Relaxed structures from a DFT study of Ga on Si's site at the Si core of the Frank partial of vacancy type in SiC (P63mc)

They can include metastable forms and reference structures, such as a clean host or a free molecule. Learned potentials proposed many of the starting structures, and made any amorphous part.

The defect in the dipole's cell (C360GaSi359, charge +1), relaxed in r2SCAN:
720
Lattice="15.9459 -19.0004 0.0069 16.0182 19.0004 0.1043 0 0 12.3107" pbc="T T T"
C 15.935 -9.071 0.032
Si 19.472 -8.435 0.049
C 21.25 -9 0.052
C 14.197 -6.486 0.051
C 19.478 -6.548 0.073
Si 15.984 -5.931 0.07
Si 21.234 -5.868 0.076
C 16.031 -4.059 0.107
C 21.247 -4.003 0.096
C 10.712 -3.709 0.072
Si 17.798 -3.439 0.112
Si 12.554 -3.342 0.106
C 8.99 2.872 0.115
Si 21.252 3.989 0.148
C 10.69 5.607 0.115
Si 7.113 5.751 0.065
C 16.011 5.929 0.123
C 21.276 5.851 0.106
Si 12.463 6.381 0.119
Si 17.773 6.572 0.116
C 7.125 7.651 0.064
C 12.469 8.254 0.097
C 17.769 8.463 0.091
Si 10.661 8.687 0.086
Si 15.992 9.081 0.091
C 10.662 10.562 0.065
C 17.876 -1.566 0.152
C 12.693 -1.513 0.19
Si 16.14 -0.936 0.163
Si 21.365 -0.917 0.153
C 16.129 0.928 0.194
Si 19.546 1.55 0.224
Si 14.399 1.552 0.207
C 14.296 3.409 0.162
C 19.494 3.42 0.157
Si 10.743 3.76 0.152
Si 16.038 4.058 0.153
Si 10.994 -0.874 0.253
C 11.049 0.913 0.29
C 21.281 0.914 0.307
Si 9.248 1.057 0.391
Si 6.3 0.267 1.236
C 25.264 0.461 1.345
C 8 -3.33 1.394
C 2.63 -2.9 1.444
Si 4.449 -2.313 1.418
C 4.482 -0.354 1.358
Si 0.77 0.323 1.427
C 16.778 -16.749 1.47
C 18.614 -14.197 1.52
C 13.232 -14.026 1.501
Si 15.029 -13.482 1.513
Si 20.398 -13.514 1.547
C 15.041 -11.564 1.543
C 9.729 -11.094 1.518
Si 13.285 -10.82 1.536
C 7.945 -8.387 1.499
Si 11.515 -8.149 1.538
C 6.166 -5.677 1.475
Si 7.97 -5.24 1.456
Si 24.234 -1.108 1.539
C 30.886 -0.304 1.535
Si 27.197 0.563 1.469
C 6.342 2.29 1.475
Si 2.649 2.884 1.471
C 20.399 -11.589 1.574
Si 18.605 -10.993 1.562
C 18.597 -9.096 1.582
C 13.266 -8.926 1.555
C 23.921 -8.754 1.602
Si 16.829 -8.456 1.578
Si 22.116 -8.308 1.597
C 16.843 -6.567 1.605
C 22.111 -6.443 1.613
C 11.522 -6.264 1.557
Si 18.61 -5.938 1.615
Si 13.343 -5.835 1.593
Si 23.86 -5.715 1.602
C 18.645 -4.065 1.645
C 13.4 -3.983 1.64
C 23.82 -3.898 1.609
Si 20.397 -3.407 1.644
Si 9.815 -3.029 1.614
Si 25.484 -3.005 1.587
C 29.163 -2.974 1.645
C 27.36 2.549 1.57
Si 29.185 3.037 1.574
Si 8.032 3.319 1.628
Si 23.879 3.799 1.577
C 8.026 5.217 1.617
C 23.932 5.648 1.588
Si 25.753 6.007 1.601
Si 9.779 6.104 1.645
Si 20.416 6.507 1.643
C 9.796 7.98 1.628
Si 7.981 8.375 1.606
C 15.124 8.422 1.634
C 20.417 8.39 1.621
Si 23.993 8.721 1.607
Si 13.331 8.947 1.631
Si 18.655 9.076 1.625
C 13.321 10.84 1.608
C 18.642 10.975 1.606
Si 11.513 11.303 1.602
Si 22.201 11.409 1.601
Si 16.857 11.634 1.604
C 11.499 13.211 1.59
C 16.843 13.555 1.583
Si 13.227 14.102 1.591
Si 18.635 14.171 1.576
Si 14.962 16.741 1.564
Si 15.188 -3.42 1.651
C 15.28 -1.555 1.7
C 20.493 -1.546 1.685
Si 13.56 -0.916 1.727
Si 18.737 -0.939 1.695
Si 16.966 1.562 1.732
C 11.681 3.321 1.704
C 16.897 3.437 1.696
C 22.093 3.359 1.691
Si 13.418 3.994 1.696
Si 18.646 4.055 1.691
C 13.373 5.841 1.663
C 18.642 5.93 1.658
Si 15.129 6.539 1.658
C 9.932 -1.187 1.824
C 13.572 0.925 1.755
C 18.7 0.926 1.752
Si 11.842 1.512 1.805
Si 22.173 1.513 1.885
C 8.765 -0.128 2.068
C 7.324 -0.586 2.534
Si 24.484 1.274 2.83
Si 7.177 -2.536 2.886
Si 3.542 0.313 2.927
C 14.038 -16.686 3.004
Si 15.864 -16.095 3.013
C 15.911 -14.168 3.047
Si 12.38 -13.292 3.044
Si 8.848 -7.856 3.038
C 8.836 -5.954 3.014
Si 5.31 -4.956 3.006
C 5.346 -3.002 2.966
C 1.714 -0.323 2.958
C 28.063 -0.262 3.034
C 3.58 2.241 3.001
Si 5.386 2.921 3.025
Si 17.706 -13.552 3.063
C 17.715 -11.635 3.094
C 12.383 -11.378 3.071
Si 15.94 -10.967 3.088
Si 21.262 -10.884 3.122
Si 10.636 -10.569 3.06
C 15.935 -9.071 3.11
C 21.25 -8.999 3.131
C 10.601 -8.675 3.07
Si 14.179 -8.366 3.102
Si 19.472 -8.435 3.128
Si 24.798 -8.042 3.141
C 14.197 -6.486 3.129
C 24.797 -6.174 3.139
Si 15.984 -5.931 3.147
Si 10.664 -5.58 3.096
Si 26.523 -5.27 3.131
C 10.712 -3.709 3.15
Si 22.983 -3.321 3.141
C 26.488 -3.34 3.126
Si 28.177 -2.35 3.095
C 23.156 -1.423 3.111
Si 29.953 0.354 3.068
C 24.698 3.095 3.096
Si 26.544 3.335 3.113
C 5.38 4.872 3.078
C 26.598 5.257 3.138
Si 7.113 5.751 3.143
Si 23.075 6.328 3.139
C 7.125 7.651 3.142
C 23.076 8.204 3.145
C 10.663 10.561 3.143
C 21.304 10.845 3.142
C 15.977 10.977 3.147
Si 14.177 11.552 3.145
Si 19.537 11.584 3.141
C 14.155 13.479 3.131
C 19.53 13.506 3.119
Si 15.929 14.187 3.12
C 15.92 16.117 3.104
Si 17.725 16.747 3.089
C 19.478 -6.548 3.152
Si 21.234 -5.867 3.154
C 16.031 -4.059 3.185
C 21.244 -4.002 3.178
Si 17.797 -3.439 3.19
Si 12.554 -3.342 3.183
C 17.876 -1.566 3.23
Si 16.14 -0.936 3.24
Si 21.362 -0.915 3.23
C 8.99 2.872 3.193
C 14.296 3.409 3.24
C 19.494 3.42 3.235
Si 10.743 3.759 3.23
Si 21.251 3.989 3.225
Si 16.038 4.058 3.231
C 10.69 5.607 3.193
C 16.011 5.929 3.201
C 21.276 5.851 3.184
Si 12.463 6.381 3.196
Si 17.773 6.571 3.193
C 12.469 8.253 3.174
C 17.769 8.461 3.169
Si 10.661 8.685 3.164
Si 21.321 8.953 3.155
Si 15.993 9.079 3.168
C 12.693 -1.513 3.268
Si 10.994 -0.874 3.331
C 16.129 0.929 3.271
Si 14.399 1.552 3.284
Si 19.545 1.55 3.301
C 11.049 0.913 3.368
C 21.279 0.914 3.384
Si 9.248 1.056 3.469
Si 6.301 0.267 4.313
C 4.483 -0.354 4.436
C 25.261 0.459 4.423
C 16.778 -16.751 4.548
Si 7.971 -5.24 4.533
C 8.001 -3.33 4.471
C 2.635 -2.901 4.524
Si 4.453 -2.313 4.497
Si 0.776 0.324 4.505
Si 2.65 2.884 4.548
C 18.613 -14.198 4.598
C 13.23 -14.033 4.578
Si 15.027 -13.485 4.591
Si 20.397 -13.514 4.625
C 15.04 -11.567 4.62
C 9.729 -11.094 4.596
Si 18.604 -10.994 4.64
Si 13.284 -10.821 4.614
C 13.266 -8.927 4.633
C 7.945 -8.387 4.577
Si 11.515 -8.149 4.616
C 11.522 -6.264 4.635
C 6.166 -5.677 4.552
Si 24.228 -1.105 4.616
C 30.891 -0.306 4.615
Si 27.191 0.529 4.55
C 6.343 2.29 4.553
C 27.363 2.526 4.64
Si 14.97 16.75 4.632
C 20.399 -11.589 4.652
C 18.597 -9.097 4.66
C 23.923 -8.75 4.679
Si 16.829 -8.456 4.656
Si 22.117 -8.306 4.674
C 16.843 -6.567 4.683
C 22.116 -6.44 4.689
Si 18.61 -5.938 4.693
Si 13.343 -5.835 4.67
Si 23.865 -5.713 4.678
C 18.643 -4.065 4.723
C 13.399 -3.982 4.718
C 23.841 -3.893 4.677
Si 15.187 -3.42 4.729
Si 20.395 -3.406 4.723
Si 9.815 -3.029 4.692
Si 25.499 -2.983 4.667
C 29.109 -2.936 4.657
Si 29.184 3.028 4.652
Si 8.032 3.319 4.706
Si 23.879 3.799 4.655
C 8.027 5.217 4.694
C 23.932 5.648 4.666
C 13.373 5.841 4.74
C 18.641 5.93 4.736
Si 25.753 6.007 4.679
Si 9.778 6.104 4.723
Si 15.129 6.538 4.736
Si 20.416 6.507 4.721
C 9.796 7.981 4.706
Si 7.981 8.376 4.683
C 15.124 8.421 4.712
C 20.417 8.39 4.699
Si 23.993 8.721 4.685
Si 13.331 8.944 4.709
Si 18.656 9.076 4.703
C 13.319 10.838 4.687
C 18.643 10.974 4.684
Si 11.511 11.3 4.679
Si 22.201 11.409 4.679
Si 16.858 11.632 4.681
C 11.496 13.213 4.668
C 16.846 13.553 4.662
Si 13.221 14.088 4.659
Si 18.638 14.171 4.654
C 15.28 -1.555 4.777
C 20.492 -1.545 4.763
Si 13.56 -0.916 4.804
Si 18.736 -0.938 4.773
C 13.572 0.925 4.833
C 18.699 0.926 4.83
Si 16.965 1.562 4.81
C 11.681 3.32 4.781
C 16.897 3.437 4.774
C 22.093 3.359 4.769
Si 13.418 3.994 4.774
Si 18.645 4.055 4.769
C 9.933 -1.187 4.902
Si 11.842 1.512 4.883
Si 22.172 1.513 4.962
C 8.766 -0.128 5.146
C 7.325 -0.586 5.612
Si 24.484 1.273 5.909
C 5.349 -3.002 6.043
Si 7.178 -2.536 5.964
C 1.714 -0.324 6.036
Si 3.543 0.312 6.005
C 14.038 -16.689 6.082
Si 15.865 -16.096 6.092
C 15.91 -14.17 6.125
Si 17.705 -13.552 6.14
Si 12.379 -13.295 6.121
C 12.382 -11.38 6.148
Si 10.636 -10.568 6.137
C 10.601 -8.675 6.148
Si 8.848 -7.856 6.115
C 8.836 -5.954 6.091
Si 5.312 -4.956 6.084
C 28.06 -0.268 6.117
C 3.58 2.241 6.079
Si 5.386 2.921 6.103
C 17.715 -11.635 6.171
Si 15.939 -10.968 6.165
Si 21.262 -10.883 6.199
C 15.935 -9.072 6.187
C 21.251 -8.999 6.208
Si 14.179 -8.366 6.179
Si 19.472 -8.434 6.205
Si 24.798 -8.041 6.219
C 14.196 -6.486 6.206
C 19.48 -6.548 6.228
C 24.798 -6.172 6.217
Si 15.984 -5.931 6.225
Si 21.236 -5.867 6.231
Si 10.664 -5.58 6.173
Si 26.522 -5.268 6.213
C 10.712 -3.709 6.227
Si 22.992 -3.319 6.215
C 26.489 -3.337 6.207
Si 28.162 -2.337 6.178
C 23.157 -1.423 6.188
Si 29.956 0.354 6.151
C 24.698 3.094 6.172
Si 26.544 3.326 6.188
C 5.38 4.872 6.156
C 26.599 5.252 6.213
Si 7.113 5.751 6.22
Si 23.074 6.328 6.216
C 7.125 7.652 6.219
C 23.076 8.204 6.222
C 17.769 8.462 6.246
Si 10.661 8.685 6.242
Si 21.321 8.953 6.233
Si 15.992 9.079 6.246
C 10.662 10.562 6.221
C 21.304 10.845 6.22
C 15.975 10.979 6.224
Si 14.175 11.553 6.22
Si 19.538 11.583 6.218
C 14.15 13.49 6.201
C 19.532 13.506 6.197
Si 15.929 14.186 6.196
C 15.907 16.116 6.174
Si 17.724 16.747 6.163
C 16.03 -4.059 6.262
C 21.251 -4.001 6.251
Si 17.795 -3.439 6.267
Si 12.554 -3.342 6.261
C 17.875 -1.565 6.307
C 12.693 -1.513 6.345
Si 16.14 -0.936 6.318
Si 21.362 -0.915 6.308
C 16.129 0.929 6.349
C 8.99 2.872 6.271
C 14.296 3.409 6.318
C 19.494 3.42 6.312
Si 10.743 3.759 6.307
Si 21.251 3.989 6.303
Si 16.038 4.058 6.309
C 10.689 5.607 6.271
C 16.011 5.929 6.279
C 21.276 5.85 6.262
Si 12.463 6.38 6.274
Si 17.773 6.571 6.271
C 12.468 8.252 6.252
Si 10.994 -0.874 6.409
C 11.049 0.913 6.446
Si 14.399 1.552 6.362
Si 19.545 1.55 6.379
C 21.28 0.915 6.462
Si 9.248 1.056 6.546
Si 6.3 0.268 7.391
C 8.001 -3.33 7.55
C 4.483 -0.354 7.514
C 25.262 0.459 7.501
C 16.778 -16.751 7.626
C 6.166 -5.677 7.63
Si 7.971 -5.24 7.611
C 2.635 -2.901 7.597
Si 4.453 -2.313 7.572
Si 0.777 0.324 7.584
Si 27.191 0.53 7.638
C 6.343 2.29 7.63
Si 2.65 2.883 7.626
C 18.614 -14.198 7.675
C 13.231 -14.033 7.655
Si 15.027 -13.485 7.669
Si 20.397 -13.514 7.702
C 15.04 -11.566 7.698
C 20.399 -11.589 7.729
C 9.729 -11.094 7.672
Si 18.604 -10.994 7.717
Si 13.284 -10.82 7.691
C 18.597 -9.096 7.737
C 13.266 -8.927 7.71
Si 16.829 -8.456 7.733
C 7.945 -8.387 7.654
Si 11.515 -8.149 7.694
C 11.522 -6.264 7.712
Si 13.343 -5.835 7.748
C 29.109 -2.935 7.709
Si 24.229 -1.104 7.695
C 30.891 -0.306 7.693
C 27.363 2.527 7.717
Si 29.184 3.028 7.731
Si 23.878 3.8 7.732
C 23.932 5.648 7.743
C 11.496 13.213 7.745
C 16.846 13.553 7.736
Si 13.221 14.088 7.736
Si 18.638 14.171 7.73
Si 14.97 16.751 7.71
C 23.923 -8.75 7.756
Si 22.117 -8.306 7.752
C 16.843 -6.567 7.76
C 22.116 -6.44 7.766
Si 18.61 -5.938 7.77
Si 23.866 -5.712 7.757
C 18.643 -4.065 7.798
C 13.399 -3.982 7.796
C 23.841 -3.893 7.753
Si 15.187 -3.42 7.807
Si 20.395 -3.406 7.797
Si 9.815 -3.029 7.77
Si 25.499 -2.982 7.753
C 20.492 -1.545 7.84
Si 8.032 3.319 7.783
C 22.093 3.359 7.846
Si 18.645 4.055 7.847
C 8.027 5.217 7.772
C 13.373 5.841 7.818
C 18.641 5.93 7.814
Si 25.753 6.008 7.754
Si 9.778 6.104 7.801
Si 15.129 6.538 7.814
Si 20.416 6.507 7.799
C 9.796 7.981 7.783
Si 7.981 8.376 7.76
C 15.124 8.421 7.79
C 20.418 8.39 7.776
Si 23.993 8.721 7.762
Si 13.33 8.944 7.786
Si 18.656 9.076 7.78
C 13.319 10.838 7.762
C 18.643 10.975 7.761
Si 11.511 11.3 7.758
Si 22.201 11.409 7.756
Si 16.858 11.632 7.759
C 15.28 -1.555 7.855
Si 13.56 -0.916 7.882
Si 18.737 -0.938 7.851
C 13.572 0.925 7.911
C 18.699 0.926 7.908
Si 16.966 1.562 7.888
C 11.681 3.32 7.859
C 16.897 3.437 7.851
Si 13.418 3.994 7.851
C 9.933 -1.187 7.98
Si 11.841 1.512 7.96
Si 22.173 1.513 8.039
C 8.766 -0.128 8.223
C 7.325 -0.586 8.689
Si 7.177 -2.536 9.042
Si 24.486 1.275 8.988
C 5.346 -3.002 9.121
C 1.715 -0.323 9.114
Si 3.542 0.313 9.083
C 14.039 -16.686 9.16
Si 15.865 -16.095 9.171
C 15.911 -14.168 9.203
Si 17.706 -13.552 9.218
Si 12.38 -13.292 9.198
C 17.715 -11.635 9.249
C 12.383 -11.377 9.225
Si 15.94 -10.966 9.242
Si 10.636 -10.568 9.214
C 10.601 -8.675 9.225
Si 8.848 -7.856 9.193
C 8.836 -5.954 9.169
Si 5.31 -4.956 9.162
C 28.063 -0.261 9.198
Si 29.954 0.355 9.232
C 3.58 2.241 9.157
Si 5.386 2.921 9.181
C 24.699 3.096 9.249
C 5.38 4.872 9.233
C 15.921 16.117 9.243
Si 17.726 16.747 9.237
Si 21.262 -10.884 9.276
C 15.935 -9.071 9.264
C 21.25 -8.999 9.284
Si 14.179 -8.366 9.256
Si 19.472 -8.435 9.282
Si 24.798 -8.041 9.297
C 14.197 -6.486 9.284
C 19.478 -6.548 9.305
C 24.797 -6.174 9.295
Si 15.984 -5.931 9.302
Si 21.234 -5.867 9.308
Si 10.664 -5.58 9.251
Si 26.523 -5.27 9.295
C 16.031 -4.059 9.34
C 21.245 -4.002 9.325
C 10.712 -3.709 9.305
Si 17.797 -3.439 9.344
Si 12.554 -3.342 9.339
Si 22.984 -3.32 9.289
C 26.489 -3.34 9.288
Si 28.177 -2.349 9.262
C 23.158 -1.423 9.266
C 8.99 2.872 9.348
Si 26.544 3.338 9.263
C 26.598 5.259 9.287
C 10.69 5.607 9.348
Si 7.113 5.751 9.297
C 21.276 5.851 9.339
Si 23.075 6.329 9.294
Si 17.773 6.571 9.349
C 7.125 7.651 9.296
C 23.076 8.204 9.3
C 12.469 8.253 9.33
C 17.769 8.462 9.324
Si 10.661 8.686 9.32
Si 21.321 8.953 9.311
Si 15.993 9.079 9.324
C 10.663 10.562 9.298
C 21.304 10.845 9.298
C 15.977 10.977 9.302
Si 14.177 11.553 9.295
Si 19.537 11.584 9.296
C 14.155 13.48 9.271
C 19.53 13.506 9.274
Si 15.929 14.187 9.271
C 17.876 -1.566 9.385
C 12.693 -1.513 9.423
Si 16.14 -0.936 9.396
Si 21.363 -0.915 9.386
C 16.129 0.929 9.427
Si 14.399 1.552 9.44
C 14.296 3.409 9.395
C 19.494 3.42 9.39
Si 10.743 3.759 9.385
Si 21.251 3.989 9.381
Si 16.038 4.058 9.387
C 16.011 5.929 9.357
Si 12.463 6.381 9.352
Si 10.994 -0.874 9.486
C 11.049 0.913 9.524
C 21.28 0.915 9.539
Si 19.546 1.55 9.457
Si 9.247 1.056 9.624
Si 6.3 0.267 10.469
C 8 -3.33 10.627
C 4.482 -0.354 10.591
C 25.266 0.463 10.578
C 16.779 -16.749 10.703
C 13.233 -14.025 10.732
Si 15.029 -13.481 10.746
C 7.945 -8.387 10.732
C 6.166 -5.677 10.708
Si 7.97 -5.24 10.689
C 29.163 -2.971 10.722
C 2.63 -2.9 10.677
Si 4.45 -2.313 10.652
Si 0.771 0.323 10.662
Si 27.2 0.566 10.717
C 6.342 2.291 10.708
Si 2.65 2.884 10.704
C 18.614 -14.197 10.753
Si 20.398 -13.513 10.78
C 15.042 -11.564 10.776
C 20.4 -11.589 10.806
C 9.729 -11.093 10.75
Si 18.605 -10.993 10.795
Si 13.285 -10.819 10.769
C 18.597 -9.096 10.814
C 13.266 -8.926 10.788
C 23.921 -8.754 10.833
Si 16.829 -8.456 10.81
Si 22.116 -8.308 10.829
Si 11.515 -8.149 10.771
C 16.843 -6.567 10.838
C 22.111 -6.443 10.843
C 11.522 -6.264 10.79
Si 18.61 -5.938 10.848
Si 13.343 -5.835 10.825
Si 23.86 -5.715 10.834
C 23.821 -3.898 10.822
Si 9.815 -3.029 10.847
Si 25.485 -3.004 10.835
Si 24.235 -1.108 10.772
C 30.888 -0.304 10.772
C 27.361 2.553 10.785
Si 29.186 3.038 10.808
Si 23.879 3.8 10.81
C 8.026 5.217 10.849
C 23.932 5.648 10.821
Si 25.753 6.008 10.833
Si 7.981 8.375 10.837
Si 23.993 8.721 10.84
C 13.321 10.84 10.84
C 18.642 10.975 10.839
Si 11.513 11.304 10.835
Si 22.201 11.409 10.834
Si 16.857 11.634 10.837
C 11.499 13.212 10.822
C 16.843 13.555 10.815
Si 13.226 14.105 10.804
Si 18.635 14.171 10.809
Si 14.963 16.742 10.777
C 18.645 -4.065 10.877
C 13.399 -3.983 10.873
Si 15.187 -3.42 10.884
Si 20.397 -3.407 10.876
C 15.28 -1.555 10.933
C 20.494 -1.546 10.918
Si 18.737 -0.939 10.928
Si 8.032 3.319 10.861
C 11.681 3.321 10.937
C 16.898 3.437 10.929
C 22.093 3.359 10.924
Si 13.418 3.994 10.929
Si 18.646 4.055 10.925
C 13.373 5.841 10.896
C 18.642 5.93 10.891
Si 9.779 6.104 10.879
Si 15.129 6.539 10.891
Si 20.416 6.507 10.876
C 9.796 7.981 10.861
C 15.124 8.422 10.867
C 20.417 8.39 10.854
Si 13.331 8.947 10.864
Si 18.655 9.076 10.858
Si 13.56 -0.916 10.96
C 13.572 0.925 10.989
C 18.7 0.926 10.986
Si 11.842 1.512 11.038
Si 16.966 1.562 10.965
C 9.932 -1.187 11.057
Si 22.174 1.513 11.118
C 8.765 -0.128 11.301
C 7.324 -0.586 11.767
Si 7.176 -2.536 12.12
Si 24.486 1.273 12.064
C 14.049 -16.667 12.237
Si 15.867 -16.086 12.247
C 8.836 -5.954 12.247
Si 5.309 -4.956 12.239
C 5.346 -3.002 12.199
C 1.712 -0.323 12.191
Si 3.54 0.312 12.16
C 3.58 2.241 12.234
C 15.915 -14.162 12.28
Si 17.708 -13.549 12.296
Si 12.38 -13.291 12.277
C 17.717 -11.633 12.327
C 12.383 -11.377 12.303
Si 15.941 -10.966 12.32
Si 10.636 -10.568 12.293
C 10.601 -8.675 12.303
Si 14.179 -8.365 12.334
Si 8.848 -7.856 12.271
Si 10.664 -5.58 12.329
Ga 28.145 -2.285 12.335
C 23.16 -1.425 12.343
C 28.069 -0.127 12.265
Si 29.942 0.378 12.304
Si 5.386 2.921 12.258
C 24.699 3.095 12.328
Si 26.545 3.337 12.344
C 5.38 4.872 12.311
C 15.904 16.117 12.329
Si 17.716 16.747 12.318
Si 21.262 -10.884 12.354
Si 24.794 -8.045 12.374
C 24.788 -6.185 12.372
Si 26.507 -5.275 12.369
C 26.401 -3.402 12.365
Si 22.989 -3.323 12.37
C 26.599 5.259 12.368
Si 23.075 6.329 12.372
C 23.076 8.204 12.378
Si 21.321 8.953 12.388
C 21.304 10.845 12.376
C 15.975 10.981 12.38
Si 14.174 11.561 12.375
Si 19.536 11.584 12.374
C 14.148 13.494 12.356
C 19.529 13.506 12.352
Si 15.924 14.19 12.351
